wurtzite carborundum, started as wurtzite | GGA-PBE (remark: doubtful: it includes the strain energy of another functional's geometry) | energy difference ΔE with respect to the P3m1 phase 3.89 meV/atom
zinc-blende Si0.5Ge0.5 | PW91 (remark: doubtful: it includes the strain energy of another functional's geometry) | energy difference ΔE with respect to the P3m1 phase 4.80 meV/atom
CuGaO2 (copper(I) gallium oxide) (space group Pna21) | MACE-MPA-0 (machine-learned potential) (remark: doubtful: it includes the strain energy of another functional's geometry) | energy difference ΔE with respect to the P3m1 phase -166.6 meV/atom
3C-germanium carbide | optB88-vdW | energy difference ΔE with respect to the P3m1 phase -2.34 meV/atom
NaSbTe2 (space group R-3m) | PBE+D3(BJ) | energy difference ΔE with respect to the P3m1 phase -202.5 meV/atom
ordered Si0.5Sn0.5 (space group P63mc) | GFN1-xTB (tight binding) | energy difference ΔE with respect to the P3m1 phase 100.5 meV/atom
wurtzite zinc monosulfide (space group P63mc) | PET-OMat-S (machine-learned potential) | energy difference ΔE with respect to the P3m1 phase 1.81 meV/atom
CuIn (space group R-3m) | GGA-PBE (remark: doubtful: it includes the strain energy of another functional's geometry) | energy difference ΔE with respect to the P3m1 phase -27.10 meV/atom
CdZnSe2 (space group R3m) | GGA-PBE | energy difference ΔE with respect to the P3m1 phase -3.26 meV/atom
SnGe (space group P63/mmc) | MS2 (remark: doubtful: it includes the strain energy of another functional's geometry) | energy difference ΔE with respect to the P3m1 phase 77.99 meV/atom
MgZn2O3 (space group P63mc) | MACE-MPA-0 (machine-learned potential) | energy difference ΔE with respect to the P3m1 phase 1.03 meV/atom
TiNb (space group Cmmm) | TPSS (remark: doubtful: it includes the strain energy of another functional's geometry) | energy difference ΔE with respect to the P3m1 phase -119.1 meV/atom
CuPt-ordered InGaSb2 (space group R3m) | GGA-PBEsol | energy difference ΔE with respect to the P3m1 phase -10.62 meV/atom
ordered In0.5Sc0.5N (space group I-42d) | GGA-PBE (remark: doubtful: it includes the strain energy of another functional's geometry) | energy difference ΔE with respect to the P3m1 phase 23.71 meV/atom
LiSbS2 (space group P4/mmm) | r²SCAN | energy difference ΔE with respect to the P3m1 phase -56.50 meV/atom
BiScO3 (bismuth scandium oxide) (space group Pm-3m) | AM05 (remark: doubtful: it includes the strain energy of another functional's geometry) | energy difference ΔE with respect to the P3m1 phase 96.55 meV/atom